## GaAlNP [P3m1], (11-20) surface, 5.2 Å film
RPBE results
remark: doubtful: it includes the strain energy of another functional's geometry
surface energy: 0.42 J/m2

## YScInN3 [I4mm], (110) surface, 4.7 Å film
DFT (LDA) results
remark: doubtful: it includes the strain energy of another functional's geometry
surface energy: 1.18 J/m2

## L10 FeNi(110), film thickness 7.1 Å
DFT (LDA) results
remark: doubtful: it includes the strain energy of another functional's geometry
surface energy: 2.98 J/m2

## tetragonal Ru2LaSi2(101) [I4/mmm, #139], film thickness 3.9 Å
SevenNet-l3i5 (machine-learned potential) results
surface energy: 1.99 J/m2